Crystal  Symmetry  Case  Functional  Remark  Result
FeCoNi3  Cmcm  (001) surface, 5.2 Å film  HISS  doubtful: the cells may be in different spin or electronic states, so their differences needn't come from the stated change  net magnetic moment μ 1.6 μB per atom
Cs2CdSnCl6  Fm-3m, No. 225  bromine atom occupying a chlorine lattice site, substituted fraction x = 1/18  PBEsol  -  substitution energy E_sub 0.3 eV
YScIn2N4  C2/m  Hf substituting for Sc, 1 in 4  r²SCAN+rVV10+SOC  doubtful: it includes the strain energy of another functional's geometry  substitution energy E_sub 0.5 eV
Ni3Sb  Pm-3n, No. 223  neutral antisite antimony on the nickel sublattice, 32-atom simulation cell  r²SCAN  -  average outward relaxation of the first-neighbor shell around the defect 0.060 Å; largest atomic shift in the host crystal 0.689 Å
AgInSbS4  Imma  P substituting for S (next to 1 Ag, 1 In and 2 Sb), 1 in 16  HSE06  doubtful: the cells may differ in a second way, such as a distortion that only some of them made, so their differences needn't come from the stated change  density of states N(E) averaged over approximately EF ± 0.4 eV 0.162 states/eV per atom
Sn3GeS4Se4  Pm  -  PET-OMat-S+D3(BJ) (machine-learned potential)  -  softest optical mode frequency at q = 0 (negative if unstable) 36.80 cm⁻¹
monoclinic Ba2CoSi2O7  -  neutral hydrogen interstitial, 24-atom simulation cell  rev-vdW-DF2  -  total magnetization of the cell 5 Bohr magnetons; largest single-site spin moment (m_max) 2.481 Bohr magnetons
Li4BaBi2(10-10) surface  R-3m, No. 166  7.0 Å thin film  r²SCAN  doubtful: the gap is so narrow that the bands may be crossed or inverted  computed electronic band gap 0.1 eV
TaPdTe2  P21/c, No. 14  2D sheet, number of layers: 1  LDA  -  density of states N(E) averaged over approximately EF ± 0.2 eV 0.496 states/eV per atom
Rb2ThPbS4  P2/m  neutral Pb-on-Th antisite, 32-atom cell  HSE06  -  largest single-site spin moment (m_max) 0.262 Bohr magnetons
Pb2SnSe2Te  P-3m1, No. 164  chlorine atom occupying a tellurium lattice site, substituted fraction x = 1/4  HSE06  -  computed E_gap (HOMO-LUMO) 0.000 eV
SrGa2Si2(11-20) surface  P-3m1, No. 164  6.3 Å thin film  HSE06  doubtful  WF 3.7 eV
InHBr(110) surface  C2/m, No. 12  12.7 Å thin film  PBEsol  doubtful: the cells may differ in a second way, such as a distortion that only some of them made, so their differences needn't come from the stated change  E_vac − E_CBM 3.2 eV
Mn2ZnC  R-3m, No. 166  germanium atom occupying a carbon lattice site, substituted fraction x = 1/7  r²SCAN  -  lattice parameter a 2.931 Å; c-axis lattice parameter 19.29 Å; average bond length at the dopant site (6 nearest neighbors) 2.294 Å; relative change in volume per atom 6.029 %
UCuSb2(101) surface  P4/nmm, No. 129  3.9 Å thin film  PBEsol  -  density of states N(E) averaged over approximately EF ± 0.2 eV 2.106 states/eV per atom; spin polarisation near the Fermi level 84.22 %; largest single-site spin moment (m_max) 2.341 Bohr magnetons
Zr3SSe5  P31m, No. 157  2D sheet, number of layers: 1  HSEsol  -  E_vac − E_CBM 5.1 eV